Calculated properties

## gas-phase dissociative electron attachment e⁻ + Ni(OH)(Me-amd) → Ni(Me-amd)⁻ (rearranged) + OH, Me-amd: N,N'-dimethylacetamidinato
ωB97M-V//ωB97X-D3(BJ) results
remark: not checked against measurements; spin-contaminated; lacks the spin-orbit correction
reaction threshold energy from thermochemistry at 0 K: 3.44 eV

## gas-phase ion-pair formation e⁻ + As(SiMe3)Cl2 → AsCl2⁻ + SiMe3⁺ + e⁻
r2SCAN-D4//ωB97X-D3(BJ) results
remark: not checked against measurements; a ground state's spin is unsure
reaction threshold energy from thermochemistry at 0 K: 7.25 eV

## gas-phase dissociative electron attachment e⁻ + c-C2H4O → C2H3O⁻ (SMILES [CH]1CO1) + H, parent molecule: ethylene oxide
B2GP-PLYP-D3(BJ)//ωB97X-D3(BJ) results
remark: not checked against measurements
reaction threshold energy from thermochemistry at 0 K: 3.93 eV

## gas-phase ion-pair formation e⁻ + AuMe(CNMe) → AuMe⁺ + CNMe⁻ (as loosely held pieces) + e⁻, CNMe: methyl isocyanide
B2GP-PLYP-D3(BJ)//ωB97X-D3(BJ) results
remark: not checked against measurements
reaction threshold energy from thermochemistry at 0 K: 11.53 eV

## the gas-phase ion-pair formation e⁻ + SiH2(SMe) → SiH2⁺ + SMe⁻ + e⁻
PBE0-D3(BJ)//ωB97X-D3(BJ) results
remark: not checked against measurements
reaction threshold energy from thermochemistry at 0 K: 10.15 eV

## gas-phase dissociative ionization e⁻ + In(NEtMe)2 → In(NEtMe)⁺ + NEtMe + 2 e⁻
r2SCAN-D4//ωB97X-D3(BJ) results
remark: not checked against measurements
reaction threshold energy from thermochemistry at 0 K: 7.40 eV

## gas-phase dissociative electron attachment e⁻ + Ge(NMe2)2 → Ge(NMe2)⁻ + NMe2
r2SCAN-D4//ωB97X-D3(BJ) results
remark: not checked against measurements; a ground state's spin is unsure
reaction threshold energy from thermochemistry at 0 K: 2.24 eV

## dissociative ionization of gaseous CdCl by electron impact to form Cd⁺ + Cl + 2 e⁻
CCSD(T)//ωB97X-D3(BJ) results
remark: not checked against measurements
reaction threshold energy from thermochemistry at 0 K: 10.76 eV

## the gas-phase dissociative electron attachment e⁻ + InMe2I → InMeI⁻ + CH3
ωB97M-V//ωB97X-D3(BJ) results
remark: not checked against measurements
reaction threshold energy from thermochemistry at 0 K: 0.41 eV

## the gas-phase dissociative electron attachment e⁻ + GeMe3(NC4H8) → GeMe2(NC4H8) + CH3⁻, ligand: pyrrolidino
PBE0-D3(BJ)//ωB97X-D3(BJ) results
remark: not checked against measurements
reaction threshold energy from thermochemistry at 0 K: 3.26 eV

## gas-phase dissociative ionization e⁻ + MoCp2F2 → MoCpF2⁺ + Cp + 2 e⁻
r2SCAN-D4//ωB97X-D3(BJ) results
remark: not checked against measurements; a ground state's spin is unsure
reaction threshold energy from thermochemistry at 0 K: 9.38 eV

## the gas-phase dissociative electron attachment e⁻ + Ta(OMe)5 → Ta(OMe)4⁻ + OCH3
B2GP-PLYP-D3(BJ)//ωB97X-D3(BJ) results
remark: not checked against measurements
reaction threshold energy from thermochemistry at 0 K: 3.89 eV

## dissociative ionization of gaseous MgBr by electron impact to form Mg⁺ + Br + 2 e⁻
ωB97M-V//ωB97X-D3(BJ) results
remark: not checked against measurements
reaction threshold energy from thermochemistry at 0 K: 10.09 eV

## gas-phase dissociative electron attachment e⁻ + SnMeBr3 → SnBr3 + CH3⁻
PBE0-D3(BJ)//ωB97X-D3(BJ) results
remark: not checked against measurements
reaction threshold energy from thermochemistry at 0 K: 2.74 eV

## the gas-phase dissociative electron attachment e⁻ + CH2SH → H2CS⁻ + H, parent molecule: sulfanylmethyl radical
PBE0-D3(BJ)//ωB97X-D3(BJ) results
remark: not checked against measurements
reaction threshold energy from thermochemistry at 0 K: 1.34 eV

## dissociative electron capture by Ni(PF3) in the gas phase to form Ni⁻ and PF3
ωB97M-V//ωB97X-D3(BJ) results
remark: not checked against measurements; unsure, as CCSD(T) disagrees; the double hybrid and the other functionals disagree
reaction threshold energy from thermochemistry at 0 K: 0.08 eV